orthorhombic ordered Rh$_3$As$_{0.5}$P$_{1.5}$ (Fmm2, #42) was studied in DFT (PBEsol), where its ΔH$_f$ equals -0.7 eV per atom.
monoclinic KTlPdClBr$_3$ (Pm, #6) was studied in r2SCAN+SOC, where its ΔH$_f$ equals -1.2 eV per atom.
Within r2SCAN+rVV10, CsNaK2I4 (P2/m) is found to have a ΔH$_f$ of -1.8 eV per atom.
Ta4ON (I-4m2) was studied in hybrid DFT (HSE06) (remark: doubtful: it includes the strain energy of another functional's geometry), where its ΔH$_f$ equals -1.1 eV per atom.
monoclinic TiPtS$_2$Se$_2$ (C2/m, #12) was studied in r2SCAN+rVV10, where its ΔH$_f$ equals -0.9 eV per atom.
monoclinic BaRuCdH$_6$ (Cm, #8) was studied in DFT (r2SCAN), where its ΔH$_f$ equals -0.3 eV per atom.
Within hybrid DFT (HSE06), hexagonal Na$_2$LiP (P6$_3$/mmc, #194) is found to have a ΔH$_f$ of -0.5 eV per atom.
trigonal CSi$_3$ (P3m1, #156) was studied in hybrid DFT (HSE06), where its ΔH$_f$ equals 0.3 eV per atom.
hexagonal V$_4$NiGaC$_2$ (P-6m2, #187) was studied in DFT (PBEsol), where its ΔH$_f$ equals -0.5 eV per atom.
Within rev-vdW-DF2, AgGaZn5 (P4/mmm) (remark: doubtful: it includes the strain energy of another functional's geometry) is found to have a ΔH$_f$ of 0.1 eV per atom.
Sc2InAlN4 (Pm) was studied in MACE-MPA-0 (machine-learned potential), where its ΔH$_f$ equals -1.2 eV per atom.
Within hybrid DFT (HSE06), ZrMo2Si6 (C222) is found to have a ΔH$_f$ of -0.5 eV per atom.
tetragonal Hf$_2$PdCu$_2$ (I4/mmm, #139) was studied in hybrid DFT (HSE06), where its ΔH$_f$ equals -0.3 eV per atom.
monoclinic Sn$_4$S$_2$SeTe (Cm, #8) was studied in DFT (PBEsol), where its ΔH$_f$ equals -0.4 eV per atom.
Within rev-vdW-DF2, Ga4BP4Sb (R3m) (remark: doubtful: it includes the strain energy of another functional's geometry) is found to have a ΔH$_f$ of -0.1 eV per atom.
Within DFT (r2SCAN), monoclinic HfTi$_3$Ru$_2$Pt$_2$Sb$_4$ (C2, #5) is found to have a ΔH$_f$ of -0.9 eV per atom.
Within PET-OMAD-S (machine-learned potential), Zr2InAs (R3m) is found to have a ΔH$_f$ of -0.7 eV per atom.
Within DFT (r2SCAN), trigonal Li$_2$BaSrSb$_2$ (P-3m1, #164) is found to have a ΔH$_f$ of -1.1 eV per atom.
tetragonal Rb$_2$CdCl$_2$Br$_2$ (I4/mmm, #139) was studied in PET-OMat-S+D3(BJ) (machine-learned potential), where its ΔH$_f$ equals -1.8 eV per atom.
Within DFT (r2SCAN), orthorhombic ordered MoGe$_{0.5}$Si$_{1.5}$ (Amm2, #38) is found to have a ΔH$_f$ of -0.4 eV per atom.
Within PET-MAD-S 1.6+D3(BJ) (machine-learned potential), monoclinic In$_3$AlGaSb$_5$ (Cm, #8) is found to have a ΔH$_f$ of -0.2 eV per atom.
CaZnAsF (P4/nmm) was studied in DFT (r2SCAN), where its ΔH$_f$ equals -2.1 eV per atom.
Within optB86b-vdW, orthorhombic La$_2$ScSn$_2$ (Immm, #71) (remark: doubtful: it includes the strain energy of another functional's geometry) is found to have a ΔH$_f$ of -0.7 eV per atom.
Within MS-PBEl, orthorhombic Hf$_6$Mo$_3$TlIn$_2$ (Cmmm, #65) is found to have a ΔH$_f$ of -0.2 eV per atom.